Simulation summary

formula  symmetry  method  excess of the smallest direct bandgap over the fundamental bandgap at the DD-r2SCANH level [eV]
Cu₂PtCl₆  No. 148  DD-r2SCANH with spin-orbit coupling  0.16
La(CN2)Cl  P21/m  DD-r2SCANH with spin-orbit coupling  0.42
Lu₃O₃(BO₃)  No. 12  DD-r2SCANH with spin-orbit coupling  0.09
double perovskite barium lutetium tantalate  -  DD-r2SCANH with spin-orbit coupling  0.00
KAsO₂ (potassium arsenite)  No. 72  DD-r2SCANH with spin-orbit coupling  0.11
Rb4Sr(O2)3  P-6  DD-r2SCANH with spin-orbit coupling  0.11
RaBa₂Cl₆  No. 164  DD-r2SCANH with spin-orbit coupling  0.06
Ra2AcNbO6  C2/m  DD-r2SCANH with spin-orbit coupling  0.06
MgSn₂F₆  No. 146  DD-r2SCANH with spin-orbit coupling  0.00
Pb2OI2  C2/m  DD-r2SCANH with spin-orbit coupling  0.17
minium (lead tetroxide)  -  DD-r2SCANH with spin-orbit coupling  0.05
NaAuO₂ (sodium aurate)  No. 12  DD-r2SCANH with spin-orbit coupling  0.41
RbCuC₂  No. 131  DD-r2SCANH with spin-orbit coupling  0.00
BaSO4  I41/amd  DD-r2SCANH with spin-orbit coupling  0.00
Ta₂O₅ (tantalum(V) oxide)  No. 141  DD-r2SCANH with spin-orbit coupling  0.46
SrBe3O4  P-62c  DD-r2SCANH with spin-orbit coupling  0.00
monoclinic LaBiOS₂  -  DD-r2SCANH with spin-orbit coupling  0.00
PbHfN₂  No. 129  DD-r2SCANH with spin-orbit coupling  0.01
diopside (calcium magnesium metasilicate)  No. 15  DD-r2SCANH  0.00
HfS₂ (hafnium disulphide)  No. 186  DD-r2SCANH with spin-orbit coupling  0.85
B₄P₂O₁₁  No. 5  DD-r2SCANH  0.03
Li₂AuF₅  No. 140  DD-r2SCANH with spin-orbit coupling  0.00
Li₄Cu₂Se₃  No. 139  DD-r2SCANH with spin-orbit coupling  0.00
Ba₂AgReO₆  No. 148  DD-r2SCANH with spin-orbit coupling  0.00
KSiB₃  No. 166  DD-r2SCANH  0.05
KAlO2  I-42d  DD-r2SCANH  0.00
BaH₂ (barium hydride)  No. 136  DD-r2SCANH with spin-orbit coupling  0.00
beta-Ca₃Al₂N₄  -  DD-r2SCANH  0.00
OsAsTe  No. 14  DD-r2SCANH with spin-orbit coupling  0.22
Sr₂CaBr₆  No. 148  DD-r2SCANH with spin-orbit coupling  0.00
KB₂H₇  No. 19  DD-r2SCANH  0.05
Pb₂BiSbO₆  No. 148  DD-r2SCANH with spin-orbit coupling  0.24